Calculated properties

At the PBEsol level, Zr4PdPtSi4 (C2/m) shows a formation energy from the elements of -1.07 eV/atom.
At the LAK level, AuInSn2 (I-4m2) (remark: doubtful: it includes the strain energy of another functional's geometry) shows a formation energy from the elements of 0.24 eV/atom.
According to PET-OMat-S (machine-learned potential), Zr4Te3Se (C2) has a formation energy from the elements of -0.97 eV/atom.
According to PBEsol, chalcopyrite As2BeSi has a formation energy from the elements of -0.21 eV/atom.
At the HSE06+D3(BJ) level, S4WZr (Cm) shows a formation energy from the elements of -1.20 eV/atom.
According to r2SCAN+D4, In8NP7 (P-4m2) has a formation energy from the elements of -0.29 eV/atom.
According to r2SCAN+SOC, CaGa4Zn2 (I4/mmm) has a formation energy from the elements of -0.20 eV/atom.
At the r2SCAN level, Cl6Cs2HgPb (Fm-3m) shows a formation energy from the elements of -1.58 eV/atom.